1. HfZrGeSiO8 [I-4]: GGA-PBEsol elastic constant C44 81.70 GPa, highest zone-centre vibration of the computed cell 847.3 cm⁻¹, energy of mixing from Zr2GeSiO8 and Hf2GeSiO8 in the I-4 structure 0.342 meV/atom, Poisson's ratio (Hill average) 0.316, longitudinal speed of sound in a polycrystal 7.360 km/s, transverse speed of sound in a polycrystal 3.816 km/s
2. β-MgCl2 [P-3m1]: r²SCAN+D3(BJ) elastic constant C44 6.41 GPa, Poisson's ratio (Hill average) 0.255
3. Cs2PbCdBr5Cl [P4/mmm]: PET-OMat-S (machine-learned potential) elastic constant C44 6.24 GPa, highest zone-centre vibration of the computed cell 159.5 cm⁻¹
4. scandium titanium nitride ScTiN2 [P3m1]: PET-OMAD-S (machine-learned potential) elastic constant C44 186.8 GPa, Poisson's ratio (Hill average) 0.201
5. intermetallic Ni2HgPb [P-6m2]: PET-OMat-S (machine-learned potential) elastic constant C44 27.04 GPa, highest zone-centre vibration of the computed cell 212.3 cm⁻¹
6. ZnGeN2 [R3m]: SevenNet-l3i5+D3(BJ) (machine-learned potential) elastic constant C44 66.19 GPa, Poisson's ratio (Hill average) 0.312, longitudinal speed of sound in a polycrystal 6.699 km/s, transverse speed of sound in a polycrystal 3.503 km/s, elastic Debye temperature 514.7 K
7. Cs2FI [P4/mbm]: PET-MAD-S 1.6+D3(BJ) (machine-learned potential) elastic constant C44 7.54 GPa
8. InGaSSe [R3m]: SevenNet-0+D3(BJ) (machine-learned potential) elastic constant C44 7.13 GPa
9. WMoB4 [R3m]: PET-MAD-S 1.6 (machine-learned potential) elastic constant C44 199.3 GPa
10. ZnGeBr6 [R3]: PET-MAD-S 1.6+D3(BJ) (machine-learned potential) elastic constant C44 5.01 GPa, Poisson's ratio (Hill average) 0.272
11. WSiC2 [R3m]: PET-OMAD-S (machine-learned potential) elastic constant C44 59.21 GPa, Poisson's ratio (Hill average) 0.338, longitudinal speed of sound in a polycrystal 6.306 km/s, transverse speed of sound in a polycrystal 3.118 km/s, elastic Debye temperature 461.9 K
12. Sb2STe2 [R3m]: SevenNet-l3i5+D3(BJ) (machine-learned potential) elastic constant C44 29.30 GPa, Poisson's ratio (Hill average) 0.347
13. BiSbSeTe2 [R3m]: PBE+D3(BJ) elastic constant C44 31.34 GPa, Poisson's ratio (Hill average) 0.239
14. tantalum titanium carbide TaTi4C5 [R-3m]: GFN1-xTB (tight binding) elastic constant C44 170.4 GPa, Poisson's ratio (Hill average) 0.247
15. Ti2Mo2CN [I-4m2]: PET-OMAD-S (machine-learned potential) elastic constant C44 88.03 GPa
16. Sn2GeSi [P3m1]: PET-OMAD-S (machine-learned potential) elastic constant C44 17.30 GPa, Poisson's ratio (Hill average) 0.328, Vickers hardness (empirical estimate) 2.988 GPa, longitudinal speed of sound in a polycrystal 3.897 km/s, transverse speed of sound in a polycrystal 1.971 km/s, elastic Debye temperature 217.8 K
17. tungsten molybdenum sulfide WMoS4 [P-6m2]: MACE-MPA-0+D3(BJ) (machine-learned potential) elastic constant C44 11.29 GPa, Poisson's ratio (Hill average) 0.258
18. Mg2CdZn3O6 [P3m1]: MACE-MPA-0 (machine-learned potential) elastic constant C44 56.10 GPa
19. CdHgSSe [P3m1]: LDA (remark: doubtful) elastic constant C44 13.10 GPa, Poisson's ratio (Hill average) 0.392, longitudinal speed of sound in a polycrystal 3.495 km/s, transverse speed of sound in a polycrystal 1.474 km/s, elastic Debye temperature 167.6 K
20. In3PAsSb [P3m1]: MACE-MPA-0 (machine-learned potential) elastic constant C44 16.02 GPa, Poisson's ratio (Hill average) 0.331, Vickers hardness (empirical estimate) 2.846 GPa, longitudinal speed of sound in a polycrystal 3.799 km/s, transverse speed of sound in a polycrystal 1.911 km/s, elastic Debye temperature 203.8 K
21. InSbSeTe2 [R3m]: MACE-MPA-0+D3(BJ) (machine-learned potential) elastic constant C44 16.14 GPa
22. thorium cobalt silicide ThCo2Si2 [I4/mmm]: MACE-MPA-0 (machine-learned potential) elastic constant C44 89.70 GPa, Poisson's ratio (Hill average) 0.272, longitudinal speed of sound in a polycrystal 5.471 km/s, transverse speed of sound in a polycrystal 3.064 km/s, elastic Debye temperature 406.2 K
23. Cd5S2SeTe2 [R3m]: SevenNet-l3i5 (machine-learned potential) elastic constant C44 12.38 GPa, Poisson's ratio (Hill average) 0.351, longitudinal speed of sound in a polycrystal 3.380 km/s, transverse speed of sound in a polycrystal 1.619 km/s, elastic Debye temperature 173.1 K
24. barium iron cobalt arsenide BaFeCoAs2 [I-4m2]: MACE-MPA-0 (machine-learned potential) elastic constant C44 40.67 GPa, Poisson's ratio (Hill average) 0.328, longitudinal speed of sound in a polycrystal 4.434 km/s, transverse speed of sound in a polycrystal 2.242 km/s, elastic Debye temperature 276.7 K
25. intermetallic MnFe2Ni9 [P4/mmm]: PET-OMat-S (machine-learned potential) elastic constant C44 134.0 GPa, Poisson's ratio (Hill average) 0.264
26. rubidium cadmium iodide Rb2CdI4 [I4/mmm]: PET-MAD-S 1.6 (machine-learned potential) elastic constant C44 0.83 GPa, highest zone-centre vibration of the computed cell 115.8 cm⁻¹, Poisson's ratio (Hill average) 0.364
27. cadmium nickel sulfide CdNiS2 [P3m1]: PET-OMat-S (machine-learned potential) elastic constant C44 10.62 GPa, Poisson's ratio (Hill average) 0.387
28. molybdenum cobalt nickel silicide MoCoNiSi3 [R3m]: PET-OMat-S (machine-learned potential) elastic constant C44 76.55 GPa, Poisson's ratio (Hill average) 0.334, longitudinal speed of sound in a polycrystal 6.502 km/s, transverse speed of sound in a polycrystal 3.245 km/s, elastic Debye temperature 453.0 K
29. L10 PdNi: MACE-MPA-0 (machine-learned potential) elastic constant C44 113.3 GPa, Poisson's ratio (Hill average) 0.316, longitudinal speed of sound in a polycrystal 5.138 km/s, transverse speed of sound in a polycrystal 2.667 km/s, elastic Debye temperature 375.6 K
30. tantalum niobium carbide TaNbC2 [P-6m2]: PET-OMAD-S (machine-learned potential) elastic constant C44 80.27 GPa, Poisson's ratio (Hill average) 0.304, longitudinal speed of sound in a polycrystal 6.235 km/s, transverse speed of sound in a polycrystal 3.311 km/s, elastic Debye temperature 490.5 K
31. B2NP [R3m]: PET-MAD-S 1.6 (machine-learned potential) elastic constant C44 176.6 GPa, Poisson's ratio (Hill average) 0.209, Vickers hardness (empirical estimate) 24.46 GPa, longitudinal speed of sound in a polycrystal 11.86 km/s, transverse speed of sound in a polycrystal 7.194 km/s, elastic Debye temperature 1145 K
32. cobalt tin oxide CoSnO3 [R3c]: PET-OMat-S (machine-learned potential) (remark: not the ground state) elastic constant C44 74.42 GPa, highest zone-centre vibration of the computed cell 629.5 cm⁻¹, Poisson's ratio (Hill average) 0.309, longitudinal speed of sound in a polycrystal 6.389 km/s, transverse speed of sound in a polycrystal 3.359 km/s, elastic Debye temperature 493.3 K